DFT results

WC predicts that delafossite YCuO2 in #166 (biaxial ε_∥ = +2%, (11-20) plane) has an E_strain of 9.838 meV per atom and an average in-plane stress (σ_xx + σ_yy)/2 (tensile > 0) of 5.143 GPa.

vdW-DF3-opt2 gives BaGeS2 in #6 (remark: doubtful: it includes the strain energy of another functional's geometry) a formation energy from the elements of -1.37 eV atom⁻¹.

DFT (r2SCAN) predicts that ordered Hf0.25Ti0.75TaGe in #107 has a volume per atom of 17.4 Å³ per atom.

DFT (r2SCAN) gives Be2Cd3STe4 in Imm2 (remark: without LO-TO splitting) an ω_max(Γ) of 516 1/cm.

WC predicts that Ga4BiSb3 in #215 has an average DOS within approximately ±0.4 eV of the Fermi level of 0.054 states/eV per atom.

hybrid DFT (HSE06) predicts that Zr2CN4 in #164 has a calculated minimum vertical band gap of 3.397 eV.

SevenNet-0 (machine-learned potential) predicts that yttrium scandate in #74 has a volume per atom of 12.9 Å³ per atom.

DFT (PBEsol) gives La3AlO in Pm-3m a highest Γ-point phonon frequency of the simulation cell of 372.3 1/cm, a VRH Poisson's ratio of 0.268, a longitudinal wave velocity of the polycrystalline aggregate of 4.532 km/s, a transverse elastic wave velocity in the polycrystal of 2.552 km/s and a Debye temperature from elastic wave velocities of 291.0 K.

DFT (r2SCAN) gives InAlSe3 in #155 a formation energy from the elements of -0.76 eV atom⁻¹.

PBEsol+D3(BJ) gives CsLiSe in #187 a formation energy from the elements of -1.31 eV atom⁻¹.

hybrid DFT (HSE06) gives HfPb in #63 an average DOS within approximately ±0.2 eV of the Fermi level of 0.422 states/eV per atom and an average Fermi velocity of 3.923 10⁵ m/s.

DFT (r2SCAN) predicts that B2NP in #160 (biaxial ε_∥ = +1.5%, (0001) plane) has a calculated bandgap energy of 0.78 eV.